Calculated properties

the reaction CH3CH2OH* → CH3CH2O* + H* on Ru(0001) precovered with 9.8 CO per nm², 1.02 nm² cell by optB88-vdW//rev-vdW-DF2 (remark: the same calculation in rev-vdW-DF2 missed its lab check on clean surfaces' barriers; the barrier may be too high, as the path starts above the reactants' lowest state; any barrier to entering the layer is left out) -> transition-state energy relative to the gas-phase reactant -0.07 eV